First-principles data

crystal, symmetry, functional, result
monoclinic silver protactinium chloride (AgPaCl6), C2/m, r2SCAN+rVV10, mean Ag Bader volume 18.8 Å^3; mean Pa Bader volume 17.6 Å^3; mean Cl Bader volume 30.3 Å^3
tetragonal YPd12Sn3 intermetallic, P4/mmm, r²SCAN, mean Y Bader volume 13.1 Å^3; mean Pd Bader volume 16.8 Å^3; mean Sn Bader volume 15.6 Å^3
monoclinic lead americium fluoride (PbAmF7), P2_1, r²SCAN, mean Pb Bader volume 13.3 Å^3; mean Am Bader volume 16.8 Å^3; mean F Bader volume 16.0 Å^3
Nb5Cu4Si4, I4/m, r²SCAN, mean Nb Bader volume 14.9 Å^3; mean Cu Bader volume 12.2 Å^3; mean Si Bader volume 15.6 Å^3
trigonal bismuth selenide (Bi2Se3), P-3m1, r2SCAN+rVV10, mean Bi Bader volume 24.1 Å^3; mean Se Bader volume 33.2 Å^3
Y2W4Al3C3 i-MAX phase, -, r²SCAN, mean Y Bader volume 14.2 Å^3; mean W Bader volume 17.8 Å^3; mean Al Bader volume 15.8 Å^3; mean C Bader volume 10.8 Å^3
tetragonal cesium copper mercury chloride (Cs2CuHgCl6), I4/mmm, r2SCAN+U+rVV10, mean Cs Bader volume 36.6 Å^3; mean Cu Bader volume 11.1 Å^3; mean Hg Bader volume 20.3 Å^3; mean Cl Bader volume 29.1 Å^3
monoclinic YAu3Al intermetallic, P2_1/m, r²SCAN, mean Y Bader volume 15.0 Å^3; mean Au Bader volume 24.8 Å^3; mean Al Bader volume 7.4 Å^3
tetragonal Cu4Au2Zn intermetallic, I4/mmm, r²SCAN, mean Cu Bader volume 12.6 Å^3; mean Au Bader volume 20.4 Å^3; mean Zn Bader volume 11.0 Å^3
YIn8, I4/mmm, r²SCAN, mean Y Bader volume 18.4 Å^3; mean In Bader volume 26.6 Å^3
trigonal magnesium oxide (MgO), P3m1, r²SCAN, mean Mg Bader volume 5.1 Å^3; mean O Bader volume 18.6 Å^3
rhombohedral CaAg2Au4Ga intermetallic, R-3m, r²SCAN, mean Ca Bader volume 12.1 Å^3; mean Ag Bader volume 17.5 Å^3; mean Au Bader volume 22.1 Å^3; mean Ga Bader volume 13.0 Å^3